r2SCAN+rVV10 gives CdGaSbS (R3m) a ρ of 5.20 g/cm^3, an energy relative to competing phases of 15 meV per atom and an atomization energy per atom of 3.03 eV per atom. r2SCAN predicts that HfTa63N64 (Fm-3m) has a ρ of 15.06 g/cm^3, an energy relative to competing phases of 367 meV per atom, an atomization energy per atom of 7.36 eV per atom and a density of states at the Fermi energy of 0.30 per eV per atom. r2SCAN+rVV10 predicts that Ge2Te3 (P-31m) has a ρ of 5.95 g/cm^3, an energy relative to competing phases of 19 meV per atom, an atomization energy per atom of 3.16 eV per atom and a density of states at the Fermi energy of 0.39 per eV per atom. r2SCAN predicts that ScTa5C5 (Cm) has a ρ of 12.53 g/cm^3, an energy relative to competing phases of -20 meV per atom, an atomization energy per atom of 8.24 eV per atom and a density of states at the Fermi energy of 0.15 per eV per atom. r2SCAN gives Y2Ir2Ga (Immm) a ρ of 10.44 g/cm^3, an energy relative to competing phases of -21 meV per atom, an atomization energy per atom of 6.01 eV per atom and a density of states at the Fermi energy of 0.50 per eV per atom. r2SCAN+U gives Ca2CrNbO6 (P21/c) a ρ of 4.65 g/cm^3 and an energy relative to competing phases of -25 meV per atom. r2SCAN predicts that Ho3Co2Ge4 (C2/m) has a ρ of 9.05 g/cm^3, an energy relative to competing phases of 8 meV per atom and a density of states at the Fermi energy of 0.46 per eV per atom. r2SCAN gives BiMg2O2(AsO4) (Cmcm) a ρ of 5.45 g/cm^3, an energy relative to competing phases of 13 meV per atom and an atomization energy per atom of 4.62 eV per atom.